Within r²SCAN, a Zn atom (bonded to 5 O at 1.95 to 2.35 Å) in low-density amorphous InGaZnO4 (4.75 g/cm³) (non-defective cell, melt-quench realization 6) (remark: such values missed their lab check; a learned potential made the glass) is found to have a ⁶⁷Zn NQCC (C_Q) of -21.5 MHz and an electric-field-gradient (EFG) asymmetry η of 0.43. An O atom (bonded to 1 Ga and 2 Zn; 3.09 Å from the defect) at interstitial H (charge -1; as H on metal; nearest metals Zn at 1.7 Å, Zn at 1.9 Å, Ga at 2.4 Å, Ga at 3.2 Å and Zn at 3.3 Å) in gallium zinc oxide (amorphous, 1 Ga per 1 Zn) was studied in r²SCAN (remark: not checked against measurements; a learned potential made the glass; usually not the lowest form at this charge; without the cell's charged background, about 0.2 eV higher per unit of positive charge; with the core hole its sign may differ), where its O 1s XPS binding energy shift (initial-state approximation) referenced to the mean of all O sites in the defect-free film equals 0.14 eV and its ΔE_B(O 1s, initial state) with respect to the same site in the defect-free cell equals -0.04 eV. the gas-phase reaction Pt(triaz)2 → Pt(triaz) + triaz (triaz: 1,3-diisopropyltriazenido) was studied in PBE0-D3(BJ) (remark: not checked against measurements), where its bond dissociation enthalpy at 298 K equals 434.1 kJ mol⁻¹ and its entropy change of the reaction at 298 K and 1 bar equals 255 J/(mol K). the gas-phase dissociative electron attachment e⁻ + Sc(MeCp)2 → Sc(MeCp) + MeCp⁻ was studied in B2GP-PLYP-D3(BJ)//ωB97X-D3(BJ) (remark: not checked against measurements), where its 0 K thermochemical threshold energy equals 2.94 eV. the reaction OsOCl4(g) + e⁻ → OsOCl3⁻(g) + Cl(g) was studied in B2GP-PLYP-D3(BJ)//ωB97X-D3(BJ) (remark: not checked against measurements), where its 0 K thermochemical threshold energy equals -0.65 eV. Within transition-state theory on HSE06-D3(BJ)//r2SCAN+rVV10, the reaction O-H* + MoO2Cl2 → O-MoO2Cl* + HCl at a full inhibitor layer of methanesulfonic acid (bound by MeSO3H + OH* → CH3SO3* + H2O; 3.4 per nm²), less one molecule per cell, on non-crystalline SiO2 with 4.1 surface OH groups per square nanometer (1.45 nm² supercell, gas pressure 10 Pa) (remark: not checked against measurements; one patch of a glass that a learned potential made; the slab has a lower form; with estimated vibrations) is found to have a log₁₀ of the net reaction rate per surface site (s⁻¹) at 250 °C, side reactions ignored of -3.3, a log₁₀ of the net reaction rate per surface site (s⁻¹) at 400 °C, side reactions ignored of -2.8 and a log₁₀ of the net reaction rate per surface site (s⁻¹) at 550 °C, side reactions ignored of -2.5. the dissociation step MoO(OH)Cl2(ad) → MoOCl2(ad) + OH(ad) on β-Mo2N(001) with mixed Mo/N termination was studied in RPBE//rev-vdW-DF2, where its reaction barrier measured from the adsorbed reactant equals 1.09 eV. wz-AlN:Ca,Ti with 8.33% Ca and 8.33% Ti as percentages of all cation sites ((0001) film, ε_xx = ε_yy = +1%, single SQS cell (Al40Ca4Ti4N48)) was studied in r2SCAN+rVV10 (remark: not checked against measurements), where its static dielectric tensor component ε_11 = ε_22 at constant strain (3 ∥ c) equals 9.18 and its static k value along c at fixed strain equals 11.58.